Simulation summary

SiO2/4H-SiC (polar faces), C atom (bonded to 1 C at 1.58 Å and 3 Si at 1.91 to 1.95 Å; 1.7 Å from the defect's centre; 3.2 Å into the 4H-SiC from the interface at the C face (000-1) of 4H-SiC) at a Si vacancy (charge +1; spin moment 1 μB; 3.8 Å into the 4H-SiC from the interface at the C face (000-1) of 4H-SiC) in a stack
functional: PBEsol ΔSCF on HSE06 geometries
remark: atoms' shifts narrowly missed their lab check; one small model of the interface; the mean of any spin-split line; atoms move off their sites
defect-induced shift in the C 1s binding energy of the same atom: 1.05 eV

monoclinic ZrO2, C atom occupying an O lattice site adjacent to a Nb atom occupying a Zr lattice site, charge -1, on the O site with 4 Zr at 2.15 to 2.27 Å, atom: C with 1 Nb at 1.93 Å and 3 Zr at 2.20 to 2.28 Å, part of the defect
functional: HSE06 ΔSCF on r2SCAN geometries
remark: such values missed their lab check
C 1s binding energy minus that of interstitial carbon in charge state +4: -11.61 eV

α-quartz SiO2(10-10) with 7.6 vicinal ≡Si-OH per nm², C atom (bonded to 3 H and Al; C-Al 1.95 Å) of intact adsorbed AlMe2Cl, areal coverage of 0.76 per square nanometer
functional: r2SCAN ΔSCF on r2SCAN+rVV10 geometries
remark: not checked against measurements
C 1s binding energy shift relative to C bonded to 3 H and Al in gas-phase AlMe2Cl: -1.30 eV
initial-state contribution to the C 1s core-level shift relative to C bonded to 3 H and Al in gaseous AlMe2Cl: -0.65 eV
C 1s CLS final-state contribution (ref. C bonded to 3 H and Al, gaseous AlMe2Cl): -0.65 eV

clean monoclinic HfO2(-111) slab, C atom (bonded to N and 2 C; one of 2 alike) of intact adsorbed benzotriazole, areal coverage of 0.76 per square nanometer
functional: HSE06 ΔSCF on r2SCAN+rVV10 geometries
remark: not checked against measurements; at best metastable, as a reacted form is lower
core-level C 1s binding-energy shift (relative to C bonded to N and 2 C in gaseous benzotriazole, a mean over 2 such atoms): 0.50 eV

Ru(0001) surface with a 1/4 ML p(2×2) oxygen adlayer in hcp hollow sites, C atom (bonded to O and Cr, and to 3 Ru of the surface; one of 3 alike) of intact adsorbed Cr(CO)6, areal coverage of 0.99 per square nanometer
functional: r2SCAN ΔSCF on r2SCAN+rVV10 geometries
remark: not checked against measurements; at best metastable, as a reacted form is lower
C 1s BE shift (adsorbate-free surface WF added, ref. C bound to O and Cr in Cr(CO)6 gas): -2.98 eV
initial-state part of the C 1s shift (relative to C bonded to O and Cr in gaseous Cr(CO)6, after adding the adsorbate-free surface's work function): 0.27 eV
final-state (screening) part of the C 1s shift (relative to C bonded to O and Cr in gaseous Cr(CO)6, after adding the adsorbate-free surface's work function): -3.25 eV

pristine W(110), C atom (in C8H21N2Si; bonded to H, N and C, and to 2 W of the surface) of reacted SiH2(NEt2)2 (split into C8H21N2Si (on W) and H (on W)), areal coverage of 0.67 per square nanometer
functional: RPBE ΔSCF on r2SCAN+rVV10 geometries
remark: not checked against measurements; other products may be lower
core-level C 1s binding-energy shift (relative to C bonded to 2 H, N and C in gaseous SiH2(NEt2)2, after adding the adsorbate-free surface's work function): -0.90 eV

Si(100)-(2×1), with one OH and one H on each dimer, and every OH on the same side of the row, C atom (in a molecule with no bond to the surface; bonded to 3 H and N; one of 3 alike) of intact adsorbed NMe3, coverage 0.85 per nm²
functional: HSE06 ΔSCF on r2SCAN+rVV10 geometries
remark: not checked against measurements; the surface is metastable, as it has a lower form
core-level C 1s binding-energy shift (relative to C bonded to 3 H and N in gaseous NMe3): -0.59 eV

(0001)-oriented α-Al2O3 with its surface hydroxylated to 15.3 bridging OH per nm², C atom (in a molecule with no bond to the surface; bonded to 3 H and N; one of 4 alike) of intact adsorbed Hf(NEtMe)4, areal coverage of 0.73 per square nanometer
functional: HSE06 ΔSCF on r2SCAN+rVV10 geometries
remark: not checked against measurements
C 1s core-level shift (CLS) vs. C bonded to 3 H and N in gas-phase TEMAH, averaged over 4 such atoms: -0.80 eV